DFT results

- elementary step *Al(N(CH3)2)Cl2 → *Al(N(CH3)2)Cl + *Cl on NiAl(110) (Al/Ni-terminated): rev-vdW-DF2 (remark: this method missed its lab check) transition-state energy relative to the adsorbed reactant 0.38 eV, Ea,app (from the gas-phase reactant) -1.80 eV
- CH3CH* → CH3* + CH* on the Al-terminated γ-TiAl (110) surface: r2SCAN+rVV10//rev-vdW-DF2 (remark: the same calculation in rev-vdW-DF2 missed its lab check; the slab's lower magnetic state isn't used) transition-state energy relative to the adsorbed reactant 1.48 eV
- reaction Ni(EtCp)* → Ni(cyclo[C(CHCH3)CHCHCHCH])* + H* on Ni-terminated δ-Ni2Si(100) (axes b < a < c): RPBE//rev-vdW-DF2 (remark: the barrier may be too low, as DFT didn't follow the whole path) transition-state energy relative to the adsorbed reactant 0.32 eV
- scission of surface-bound Mo(CO)6 into surface-bound Mo(CO)5 and CO on Mo(110): r2SCAN+rVV10//rev-vdW-DF2 (remark: the same calculation in rev-vdW-DF2 missed its lab check) transition-state energy relative to the adsorbed reactant 0.11 eV, Ea,app (from the gas-phase reactant) -5.15 eV
- AlH3I(ads) → AlH3(ads) + I(ads) on the Cu(111) surface: RPBE//rev-vdW-DF2 (remark: a bond is so stretched that an adsorbate may be little more than its pieces) transition-state energy relative to the adsorbed reactant 0.17 eV
- the reaction CH3CH* → CH3C* + H* on Ir(211): optB88-vdW//rev-vdW-DF2 (remark: the same calculation in rev-vdW-DF2 missed its lab check) transition-state energy relative to the adsorbed reactant 0.42 eV
- scission of surface-bound SiH(CH3)3 into surface-bound SiH(CH3)2 and CH3 on Co(0001): rev-vdW-DF2 (remark: this method missed its lab check; it probably has a faster way to split) transition-state energy relative to the adsorbed reactant 1.27 eV, Ea,app (from the gas-phase reactant) 0.88 eV
- AlHBr2* → AlHBr* + Br* on the Al-terminated Al3Ti(110) surface: r2SCAN+rVV10//rev-vdW-DF2 (remark: the same calculation in rev-vdW-DF2 missed its lab check; the top lies below the separated reactants or products) transition-state energy relative to the adsorbed reactant 0.30 eV, Ea,app (from the gas-phase reactant) -1.99 eV
- the reaction BH2N(C(CH3)(NCH3))(CH3)* → BHN(C(CH3)(NCH3))(CH3)* + H* on Ru(0001): RPBE//rev-vdW-DF2 transition-state energy relative to the adsorbed reactant 0.16 eV, Ea,app (from the gas-phase reactant) -1.17 eV
- the reaction CH3N(CH3)CH2CH2NCH3* → CH3N(CH3)CH2CH2NCH2* + H* on Si-terminated CoSi2(111): RPBE//rev-vdW-DF2 transition-state energy relative to the adsorbed reactant 1.28 eV
- surface dissociation step HN(CH3)2* + * → N(CH3)2* + H* on Al/Co-terminated CoAl(110): optB88-vdW//rev-vdW-DF2 (remark: the same calculation in rev-vdW-DF2 missed its lab check) transition-state energy relative to the adsorbed reactant 1.00 eV, Ea,app (from the gas-phase reactant) -0.10 eV
- reaction Ti(N(CH3)2)4* → Ti(CH3NCH2)(N(CH3)2)3* + H* on Si-terminated C54-TiSi2(111) precovered with 17.6 Ti per nm², slab area 1.82 × 10⁻¹⁴ cm² per cell: r2SCAN+rVV10//rev-vdW-DF2 (remark: the same calculation in rev-vdW-DF2 missed its lab check on clean surfaces' barriers; the program warned about an electronic state; the barrier may be too high, as the path starts above the reactants' lowest state) transition-state energy relative to the adsorbed reactant 0.43 eV
- CH3NCH* → CH3NC* + H* on the Al-terminated RuAl(100) surface: optB88-vdW//rev-vdW-DF2 (remark: the same calculation in rev-vdW-DF2 missed its lab check) transition-state energy relative to the adsorbed reactant 1.05 eV
- the reaction Al(hfac)Cl* → Al(hfac)* + Cl* on Al-terminated θ-CuAl2(001), hfac: hexafluoroacetylacetonate: RPBE//rev-vdW-DF2 (remark: the top lies below the separated reactants or products) transition-state energy relative to the adsorbed reactant 0.71 eV
- reaction Ti(CH3CH(CH3)O)4(NH3)* → Ti(CH3CH(CH3)OH)(CH3CH(CH3)O)3(NH2)* on N/Ti-terminated TiN(100): optB88-vdW//rev-vdW-DF2 (remark: the same calculation in rev-vdW-DF2 missed its lab check; only an estimate, as no saddle converged) transition-state energy relative to the adsorbed reactant 1.37 eV
- RuO(OH)* ⟶ RuO2* + H* dissociation on the mixed Ru/Si-terminated (110) facet of RuSi (CsCl type): RPBE//rev-vdW-DF2 transition-state energy relative to the adsorbed reactant 1.15 eV